PBEsol predicts that ScY<sub>7</sub>O<sub>12</sub> in Pm has an atomic volume of 12 A^3/atom.
HSE06 predicts that RuIrO4 in I41md has an atomic volume of 10 A^3/atom.
PET-OMat-S (machine-learned potential) gives SnNa<sub>2</sub>I<sub>3</sub>Cl in Amm2 an atomic volume of 37 A^3/atom.
PBEsol predicts that WCs<sub>2</sub>OBr<sub>3</sub>Cl<sub>2</sub> in Fmm2 has an atomic volume of 31 A^3/atom.